When a film, in (11-20) orientation, of RuMoGe (ca. 8 Å thick, in the ordered crystal's own setting, outermost Ru sites occupied by Co) is calculated with DFT (r2SCAN), the density of states within about 0.2 eV of the Fermi level is 0.559 states/eV per atom.